First-principles data

We ran r2SCAN on NiMoN2 (P63/mmc) and found that its computed band gap is 0.2 eV.
When BSF (P-3m1) is calculated with rev-vdW-DF2, the magnetic moment per atom is 0.0 Bohr magnetons per atom.
When K4GaF5 (P1) is calculated with r2SCAN+rVV10, the ρ is 2.95 g cm⁻³ and the cohesive energy per atom is 3.81 eV atom⁻¹.
When Ba3WN4 (P-421c) (spin-restricted) is calculated with PBE, the E_f is -0.8 eV atom⁻¹.